Computed values

pyridine* on clean Cu(100), associative (non-dissociative) adsorption at 0.99 nm⁻² / rev-vdW-DF2 / d<sub>min</sub>(N_ads-Cu_surf) 2.04 angstrom